Calculated properties

Formula; Space group; Method; log-log slope of magnetic moment versus volume; Inverse volume compressibility [GPa]
Ni3Cu; Cmmm; r²SCAN; 0.92; 198